[DFT (PBEsol)] tetragonal Ba2MnSeO6 [No. 123] (remark: not the ground state): total magnetic moment per atom = 0.32 μ_B/atom